Calculated properties

## Si–O bond hydrolysis of Si(OH)3-OH in water, alternative associative route rather than the lowest found, in neat water with 6 additional explicit waters
ωB97M-V/C-PCM//B3LYP-D4 results
remark: this method missed its lab check
ΔG‡ at 25 °C (maximum rise in G from the reactants or any prior minimum): 88.5 kJ/mol

## Sn–O bond cleavage in SnF3-OSn(OH)3 (a cluster model of SnO2) by H3PO4 in aqueous solution, plus 3 explicit H2O, etchant conc. 1 M, route beginning with attachment of the incoming group to the metal
PBE0-D3(BJ)/SMD//B3LYP-D4 results
remark: this method missed its lab check; rough, as its top isn't a saddle; the metal has fewer neighbors than in many solids, so may react far more easily than its film; the metal may hold too few waters; ωB97M-V's barriers on metals are below measured ones; forms with a further bridge, which can be much lower, were left out
ΔG‡ at 25 °C (maximum rise in G from the reactants or any prior minimum): 64.0 kJ/mol
log₁₀(k_TST/s⁻¹) per bond (25 °C, [etchant] = 1 M): 1.6

## aqueous etching reaction in which HF acts with H3PO4 to split the Si–N bond of Si(NHSiH3)(NH2)2-NH2 (a model cluster for Si3N4), 3 additional explicit water molecules, 1 M preassociated etchant, associative pathway
ωB97M-V/SMD//B3LYP-D4 results
remark: this method missed its lab check; ωB97M-V's Si-N barriers are far below those from measured etch rates
ΔG‡ at 25 °C (maximum rise in G from the reactants or any prior minimum): 77.5 kJ/mol
log10 k (Eyring, per bond, k in s⁻¹, 25 °C, 1 M preassociated etchant): -0.8

## Al-N bond breaking by H2O in the water-solvated Al(NH2)2(NH3)-NHAl(NH2)2(NH3) cluster model of AlN, model with 3 extra explicit waters, bond hydrolysis in pure water
LC-ωPBE-D3(BJ)/SMD//B3LYP-D4 results
remark: this method missed its lab check; the metal has fewer neighbors than in many solids, so may react far more easily than its film; the metal may hold too few waters; ωB97M-V's barriers on metals are below measured ones; forms with a further bridge, which can be much lower, were left out
ΔG‡ at 25 °C (maximum rise in G from the reactants or any prior minimum): 35.5 kJ/mol
log10 k (Eyring, per bond, k in s⁻¹, 25 °C, pure water): 6.6

## aqueous-phase scission of the Si-C linkage by F⁻ in the Si(OH)3-CH3 cluster representing a low-κ organosilicate dielectric, 4 additional explicit solvent waters, etchant standard state 1 mol/L, alternative (non-minimum) pathway, dissociative
ωB97M-V/C-PCM//B3LYP-D4 results
remark: this method missed its lab check; rough, as a constrained structure stands in for a saddle
ΔG‡ at 25 °C (maximum rise in G from the reactants or any prior minimum): 197.6 kJ/mol

## the aqueous cleavage of the Si-O bond of SiF3-OSiF3 (a cluster model of SiO2) by water (helped by H3PO4), 3 further explicit waters, etchant at 1 mol/L, associative path
r2SCAN-D4/SMD//B3LYP-D4 results
remark: this method missed its lab check
ΔG‡ at 25 °C (maximum rise in G from the reactants or any prior minimum): 29.9 kJ/mol
log₁₀(k_TST/s⁻¹) per bond (25 °C, [etchant] = 1 M): 7.5

## wet chemical oxidation of the Ge-Si bond in SiGe (cluster model GeH2F-SiH3) by HO2⁻ in water, multistep oxidation in 1 M etchant with 3 extra explicit solvent waters
PBE0-D3(BJ)/SMD//B3LYP-D4 results
remark: this method missed its lab check; counts from a minimum that may not be reached; ωB97M-V's barriers for Ge and SiGe are far above those from measured etch rates
activation free energy at 25 °C (largest rise from the reactants or any earlier minimum, on or off the pathway): 45.0 kJ/mol
log₁₀(k_TST/s⁻¹) per bond (25 °C, [etchant] = 1 M): 4.9

## aqueous cleavage of the Si-N bond of SiCl(OH)2-NHSiH3 (a cluster model of nitride with leftover Cl) by water (helped by NH3), 1 M etchant, 3 more waters treated explicitly, associative channel
PBE0-D3(BJ)/SMD//B3LYP-D4 results
remark: this method missed its lab check; ωB97M-V's Si-N barriers are far below those from measured etch rates
ΔG‡ at 25 °C (maximum rise in G from the reactants or any prior minimum): 58.0 kJ/mol
log₁₀(k_TST/s⁻¹) per bond (25 °C, [etchant] = 1 M): 2.6

## Al–As bond cleavage in Al(OH)2(H2O)-AsH2 (a cluster model of AlAs) by HBr in aqueous solution, explicit solvation by 3 extra waters, 1 molar etchant in preassociated form, direct channel, not via an adduct
r2SCAN-D4/SMD//B3LYP-D4 results
remark: this method missed its lab check; the metal has fewer neighbors than in many solids, so may react far more easily than its film; the metal may hold too few waters; ωB97M-V's barriers on metals are below measured ones
ΔG‡ at 25 °C (maximum rise in G from the reactants or any prior minimum): 40.1 kJ/mol
log10 k (Eyring, per bond, k in s⁻¹, 25 °C, 1 M preassociated etchant): 5.8

## Ta–N bond cleavage in TaO(OH)2-NHTaO(OH)2 (a cluster model of an oxidized tantalum nitride surface) by HCl in aqueous solution, with 3 extra waters treated explicitly, 1 mol L⁻¹ preassembled etchant, metal first coordinates the incoming group
ωB97M-V/SMD//B3LYP-D4 results
remark: this method missed its lab check; the metal has fewer neighbors than in many solids, so may react far more easily than its film; the metal may hold too few waters; ωB97M-V's barriers on metals are below measured ones; forms with a further bridge, which can be much lower, were left out
ΔG‡ at 25 °C (maximum rise in G from the reactants or any prior minimum): 46.5 kJ/mol
log10 k (Eyring, per bond, k in s⁻¹, 25 °C, 1 M preassociated etchant): 4.6

## Si–O bond cleavage in Si(OH)3-OSi(OH)3 (a cluster model of SiO2) by H3PO4 in aqueous solution, 1 further explicit water, etchant at 1 mol/L, a second alternative to the lowest path found, associative path
r2SCAN-D4/SMD//B3LYP-D4 results
remark: this method missed its lab check
ΔG‡ at 25 °C (maximum rise in G from the reactants or any prior minimum): 78.5 kJ/mol

## H2O2(aq) oxidation of the Si–C bond of the SiC or SiCO cluster model Si(OH)2F–CH2SiH3, multistep oxidation in 1 M etchant with 3 extra explicit solvent waters
LC-ωPBE-D3(BJ)/SMD//B3LYP-D4 results
remark: this method missed its lab check
ΔG‡ at 25 °C (maximum rise in G from the reactants or any prior minimum): 167.9 kJ/mol
log₁₀(k_TST/s⁻¹) per bond (25 °C, [etchant] = 1 M): -16.6

## Ge-Ge bond cleavage in Ge(OH)2F-GeH3 (a cluster model of germanium) by HF2⁻ in aqueous solution, 1 M etchant, 3 more waters treated explicitly, associative channel
ωB97M-V/C-PCM//B3LYP-D4 results
remark: this method missed its lab check; B3LYP-D4 and ωB97M-V disagree, so the saddle may be misplaced; ωB97M-V's barriers for Ge and SiGe are far above those from measured etch rates
ΔG‡ at 25 °C (maximum rise in G from the reactants or any prior minimum): 121.9 kJ/mol
log₁₀(k_TST/s⁻¹) per bond (25 °C, [etchant] = 1 M): -8.6

## Hf–O bond cleavage in Hf(OH)3-OHf(OH)3 (a cluster model of HfO2) by HF in aqueous solution, no explicit water beyond the model, etchant concentration 1 mol·L⁻¹, initial binding of the new group at the metal
ωB97M-V/SMD//B3LYP-D4 results
remark: this method missed its lab check; the metal has fewer neighbors than in many solids, so may react far more easily than its film; the metal may hold too few waters; ωB97M-V's barriers on metals are below measured ones; forms with a further bridge, which can be much lower, were left out
ΔG‡ at 25 °C (maximum rise in G from the reactants or any prior minimum): 68.3 kJ/mol
log₁₀(k_TST/s⁻¹) per bond (25 °C, [etchant] = 1 M): 0.8

## aqueous HCl-assisted H2O2 oxidation of the Ge-H bond of GeH2(SiH3)-H, a cluster model for SiGe, 3 extra explicit H2O, preassociated etchant at 1 mol/L, concerted oxidation
r2SCAN-D4/SMD//B3LYP-D4 results
remark: this method missed its lab check; B3LYP-D4 and ωB97M-V disagree, so the saddle may be misplaced; ωB97M-V's barriers for Ge and SiGe are far above those from measured etch rates
ΔG‡ at 25 °C (maximum rise in G from the reactants or any prior minimum): 75.1 kJ/mol
log10 k (Eyring, per bond, k in s⁻¹, 25 °C, 1 M preassociated etchant): -0.4

## the aqueous cleavage of the Al-O bond of Al(OH)2(H2O)-OSi(OH)3 (a cluster model of a silicate of Al) by HF, 3 further explicit waters, etchant at 1 mol/L, a path on which the metal first binds the new group
PBE0-D3(BJ)/SMD//B3LYP-D4 results
remark: this method missed its lab check; the metal has fewer neighbors than in many solids, so may react far more easily than its film; the metal may hold too few waters; ωB97M-V's barriers on metals are below measured ones; forms with a further bridge, which can be much lower, were left out
ΔG‡ at 25 °C (maximum rise in G from the reactants or any prior minimum): 42.9 kJ/mol
log₁₀(k_TST/s⁻¹) per bond (25 °C, [etchant] = 1 M): 5.3

## oxidation of the Si-Si bond in the silicon cluster model Si(SiH3)2F-SiH3 by aqueous H2O2/HCl, 3 extra explicit H2O, preassociated etchant at 1 mol/L, concerted oxidation
LC-ωPBE-D3(BJ)/SMD//B3LYP-D4 results
remark: this method missed its lab check
ΔG‡ at 25 °C (maximum rise in G from the reactants or any prior minimum): 121.6 kJ/mol
log10 k (Eyring, per bond, k in s⁻¹, 25 °C, 1 M preassociated etchant): -8.5

## H2O2/HF-mediated oxidation of the Ge-Ge bond of Ge(GeH3)2(OH)-GeH3 (cluster model for Ge) in water, explicit solvation +3 H2O, 1 M etchant, components pre-bound, alternative to the lowest path located, one-step oxidation
LC-ωPBE-D3(BJ)/SMD//B3LYP-D4 results
remark: this method missed its lab check; ωB97M-V's barriers for Ge and SiGe are far above those from measured etch rates
ΔG‡ at 25 °C (maximum rise in G from the reactants or any prior minimum): 171.6 kJ/mol

## the aqueous cleavage of the Si-C bond of Si(OH)F2-CH2SiH3 (a cluster model of SiC or SiCO) by OH⁻ with N(CH3)4⁺, 3 further explicit waters, etchant at 1 mol/L, its parts already together, associative path
ωB97M-V/C-PCM//B3LYP-D4 results
remark: this method missed its lab check
ΔG‡ at 25 °C (maximum rise in G from the reactants or any prior minimum): 129.6 kJ/mol
log10 k (Eyring, per bond, k in s⁻¹, 25 °C, 1 M preassociated etchant): -9.9

## the aqueous cleavage of the Si-N bond of Si(NH2)(OH)2-N(SiH3)2 (a cluster model of silicon nitride) by OH⁻ with N(CH3)4⁺, 3 further explicit waters, etchant at 1 mol/L, its parts already together, associative path
ωB97M-V/SMD//B3LYP-D4 results
remark: this method missed its lab check; ωB97M-V's Si-N barriers are far below those from measured etch rates
ΔG‡ at 25 °C (maximum rise in G from the reactants or any prior minimum): 57.1 kJ/mol
log10 k (Eyring, per bond, k in s⁻¹, 25 °C, 1 M preassociated etchant): 2.8

## reaction of H3PO4 with the zirconium silicate model compound Zr(OSiH3)2(OH)-OSiH3 to break the Zr–O bond under aqueous conditions, 3 additional explicit waters, etchant concentration 1 mol L⁻¹, via initial coordination of the entering ligand to the metal, not the lowest route located
PBE0-D3(BJ)/SMD//B3LYP-D4 results
remark: this method missed its lab check; rough, as a constrained structure stands in for a saddle; the metal has fewer neighbors than in many solids, so may react far more easily than its film; the metal may hold too few waters; ωB97M-V's barriers on metals are below measured ones; forms with a further bridge, which can be much lower, were left out
ΔG‡ at 25 °C (maximum rise in G from the reactants or any prior minimum): 59.3 kJ/mol

## Si–O bond cleavage in Si(OSiH3)(OH)2-OH (SiO2 cluster model) by HO2⁻ in aqueous solution with the anion's O–O bond left intact, 1 M etchant, 3 more waters treated explicitly, associative channel
LC-ωPBE-D3(BJ)/SMD//B3LYP-D4 results
remark: this method missed its lab check
ΔG‡ at 25 °C (maximum rise in G from the reactants or any prior minimum): 77.0 kJ/mol
log₁₀(k_TST/s⁻¹) per bond (25 °C, [etchant] = 1 M): -0.7

## Mo–O bond cleavage in MoO2(OH)-OMoO2OH (a cluster model of MoO3) by H2PO4⁻ in aqueous solution, plus 3 explicit H2O, etchant conc. 1 M, route beginning with attachment of the incoming group to the metal
ωB97M-V/C-PCM//B3LYP-D4 results
remark: this method missed its lab check; the metal has fewer neighbors than in many solids, so may react far more easily than its film; the metal may hold too few waters; ωB97M-V's barriers on metals are below measured ones; forms with a further bridge, which can be much lower, were left out
ΔG‡ at 25 °C (maximum rise in G from the reactants or any prior minimum): 34.6 kJ/mol
log₁₀(k_TST/s⁻¹) per bond (25 °C, [etchant] = 1 M): 6.7

## aqueous InCl2(H2O)-OIn(OH)2(H2O) + HF + H3O⁺ reaction (In–O cleavage, In2O3 cluster model), with 3 extra waters treated explicitly, 1 mol L⁻¹ preassembled etchant, metal first coordinates the incoming group
ωB97M-V/C-PCM//B3LYP-D4 results
remark: this method missed its lab check; the metal has fewer neighbors than in many solids, so may react far more easily than its film; the metal may hold too few waters; ωB97M-V's barriers on metals are below measured ones; forms with a further bridge, which can be much lower, were left out
ΔG‡ at 25 °C (maximum rise in G from the reactants or any prior minimum): 50.2 kJ/mol
log10 k (Eyring, per bond, k in s⁻¹, 25 °C, 1 M preassociated etchant): 4.0

## Zr–O bond cleavage in Zr(OH)3-OZr(OH)3 (a cluster model of ZrO2) by HF2⁻ in aqueous solution, 3 additional explicit waters, etchant concentration 1 mol L⁻¹, via initial coordination of the entering ligand to the metal, not the lowest route located
ωB97M-V/C-PCM//B3LYP-D4 results
remark: this method missed its lab check; the metal has fewer neighbors than in many solids, so may react far more easily than its film; the metal may hold too few waters; ωB97M-V's barriers on metals are below measured ones; forms with a further bridge, which can be much lower, were left out
ΔG‡ at 25 °C (maximum rise in G from the reactants or any prior minimum): 44.7 kJ/mol

## aqueous-phase attack of the OH⁻ ion that cleaves the Si–N bond of Si(NH2)2(OH)-NHSiH3 (a cluster representing silicon nitride), 1 M etchant, 2 more waters treated explicitly, associative channel
ωB97M-V/SMD//B3LYP-D4 results
remark: this method missed its lab check; ωB97M-V's Si-N barriers are far below those from measured etch rates
ΔG‡ at 25 °C (maximum rise in G from the reactants or any prior minimum): 60.9 kJ/mol
log₁₀(k_TST/s⁻¹) per bond (25 °C, [etchant] = 1 M): 2.1
log10 of the bimolecular Eyring rate constant per bond (L mol⁻¹ s⁻¹, 25 °C, dilute limit): 2.9

## Si-O bond breaking by H2O in the water-solvated Si(OSiH3)(OH)2-OSiH3 cluster model of SiO2, alternative associative route rather than the lowest found, in neat water with 2 additional explicit waters
ωB97M-V/C-PCM//B3LYP-D4 results
remark: this method missed its lab check
ΔG‡ at 25 °C (maximum rise in G from the reactants or any prior minimum): 102.2 kJ/mol

## aqueous oxidation of the Si-Si bond of SiH2(NH2)-SiH3 (a cluster model of silicon-rich nitride) by peracetic acid, multistep oxidation in 1 M etchant with 3 extra explicit solvent waters
ωB97M-V/SMD//B3LYP-D4 results
remark: this method missed its lab check; probably overstates the barrier, as another protonated group would leave first
ΔG‡ at 25 °C (maximum rise in G from the reactants or any prior minimum): 45.0 kJ/mol
log₁₀(k_TST/s⁻¹) per bond (25 °C, [etchant] = 1 M): 4.9
log10 of the bimolecular Eyring rate constant per bond (L mol⁻¹ s⁻¹, 25 °C, dilute limit): 8.3

## H3PO4-assisted aqueous hydrolysis of the B-N bond in the boron nitride cluster model B(NH2)(OH)-NHB(NH2)2, 3 extra explicit H2O, [etchant] = 1 M, associative alternative to the lowest pathway found
LC-ωPBE-D3(BJ)/SMD//B3LYP-D4 results
remark: this method missed its lab check
ΔG‡ at 25 °C (maximum rise in G from the reactants or any prior minimum): 44.3 kJ/mol

## the aqueous cleavage of the Si-O bond of SiF3-OAl(OH)3⁻ (a cluster model of a silicate of Al) by OH⁻, 3 further explicit waters, etchant at 1 mol/L, associative path
PBE0-D3(BJ)/SMD//B3LYP-D4 results
remark: this method missed its lab check; continuum solvation is poor at so high a charge; the metal has fewer neighbors than in many solids, so may react far more easily than its film; the metal may hold too few waters; forms with a further bridge, which can be much lower, were left out
ΔG‡ at 25 °C (maximum rise in G from the reactants or any prior minimum): 74.8 kJ/mol
log₁₀(k_TST/s⁻¹) per bond (25 °C, [etchant] = 1 M): -0.3

## aqueous cleavage of the Si-Si bond of SiH(OSiH3)2-SiH3 (a cluster model of silicon's native oxide) by water (helped by H3PO4), 1 M etchant, 3 more waters treated explicitly, associative channel
ωB97M-V/SMD//B3LYP-D4 results
remark: this method missed its lab check
ΔG‡ at 25 °C (maximum rise in G from the reactants or any prior minimum): 106.8 kJ/mol
log₁₀(k_TST/s⁻¹) per bond (25 °C, [etchant] = 1 M): -5.9
log10 of the bimolecular Eyring rate constant per bond (L mol⁻¹ s⁻¹, 25 °C, dilute limit): -5.9

## Si–O bond cleavage in Si(OH)3-OSi(OH)2F (a cluster model of SiO2) by H3PO4 in aqueous solution, 3 extra explicit H2O, [etchant] = 1 M, associative alternative to the lowest pathway found
PBE0-D3(BJ)/SMD//B3LYP-D4 results
remark: this method missed its lab check
ΔG‡ at 25 °C (maximum rise in G from the reactants or any prior minimum): 76.1 kJ/mol